Crystal  Space group  Case  Functional  Remark  Result
PdCs2H4  I4/mmm  -  AM05  -  formation energy -0.27 eV atom⁻¹
Ga2In2PSb3  Amm2  -  MACE-MPA-0 (machine-learned potential)  -  atomic volume 30.5 A^3/atom
Zr2RuPd  P4/mmm  -  r²SCAN+rVV10  -  D(E) averaged from about 0.4 eV below to about 0.4 eV above EF 0.792 states/eV per atom
Al3Au2PtZr2Hf  Amm2  silver replacing gold (AgAu), x_Ag = 12.5%  v2-sregTM  -  D(E) averaged from about 0.4 eV below to about 0.4 eV above EF 0.440 states/eV per atom
SrZnO2  R-3m  P substituting for O, 1 in 14  SevenNet-l3i5 (machine-learned potential)  -  substitutional energy 4.54 eV
SrMoN3  P1  -  DFT-HSE06  -  length of lattice vector a 3.653 Å; unit-cell parameter b 6.311 Å; c-axis lattice parameter 6.611 Å
TaMo2  P4/mmm  (110) surface, 6.7 Å film  DFT-r2SCAN  -  workfunction 4.67 eV
SnRhLa  P31m  gallium replacing tin (GaSn), 1 in every 9 substituted  DFT-PBEsol  -  D(E) averaged from about 0.4 eV below to about 0.4 eV above EF 0.620 states/eV per atom
GaIn4As5  I-4m2  (100) surface plane, 4.2-Å-thick slab  DFT-r2SCAN  -  surface formation energy 0.48 J/m2
AuBa2P  R-3m  (11-20) surface plane, 13.9-Å-thick slab  DFT-r2SCAN  -  calculated minimum direct band gap 0.676 eV
Zr3Hf5N2  C2/c  neutral hafnium vacancy (VHf) (12-fold site), 40-atom supercell, elemental reference states  mBEEF  doubtful: it includes the strain energy of another functional's geometry  ΔEf 2.51 eV
NiBa2O4  I4/mmm  (001) surface plane, 6.4-Å-thick slab  HISS  doubtful: it includes the strain energy of another functional's geometry  surface formation energy 0.33 J/m2
AlPt2Y  R-3m  (11-20) surface plane, 4.3-Å-thick slab  HSEsol  doubtful  D(E) averaged from about 0.2 eV below to about 0.2 eV above EF 0.220 states/eV per atom
Zn4Pd5Zr  P4/mmm  -  DFT-PBEsol  without LO-TO splitting  highest Γ-point phonon frequency 203 cm-1
Sc3Te2Se2  C2/m  (001) surface plane, 13.6-Å-thick slab  DFT-HSE06  -  workfunction 4.20 eV
Al2In2AsSb3  P1  (010) surface plane, 8.8-Å-thick slab  optPBE-vdW  doubtful: it includes the strain energy of another functional's geometry  surface formation energy 0.52 J/m2
Hf2Ta2C3  C2/m  (001) surface, 5.3 Å film  DFT-r2SCAN  -  D(E) averaged from about 0.2 eV below to about 0.2 eV above EF 0.509 states/eV per atom
Fr3K2AgP2  R-3m  -  DFT-PBEsol  -  hole effective mass (harmonic mean over directions) 1.003 m_e; Voigt–Reuss–Hill shear modulus 8.71 GPa; Hill Young's modulus EH 22.72 GPa; elastic constant C11 32.23 GPa; elastic constant C12 13.62 GPa; elastic constant C13 9.99 GPa
Ir2TaTi  P4/mmm  neutral titanium vacancy (VTi), 32-atom supercell, elemental reference states  DFT-HSE06  doubtful: it includes the strain energy of another functional's geometry  ΔEf 2.97 eV
MgPb4S5  I4  -  DFT-PBEsol  -  calculated energy band gap 0.87 eV
Ga2AgAu2Sc  P-3m1  (11-20) surface plane, 8.9-Å-thick slab  DFT-r2SCAN  -  surface formation energy 1.11 J/m2
TiI2O7  Cmc21  neutral I vacancy, 40-atom cell  DFT-PBEsol  -  net spin magnetization integrated over the cell 1 μB; highest spin magnetic moment among all atomic sites 0.299 μB
Ga2Ru2Sc  P4/mbm  cadmium replacing gallium (CdGa), 1 in every 12 substituted  DFT-r2SCAN  -  length of lattice vector a 7.092 Å; c-axis lattice parameter 3.049 Å; mean dopant-site bond length (CN = 11) 2.781 Å; per-atom volume change ΔV/V0 1.385 %
InTi5  -  slab model of the (010) surface, thickness ≈ 12 Å  HSE12  -  workfunction 4.04 eV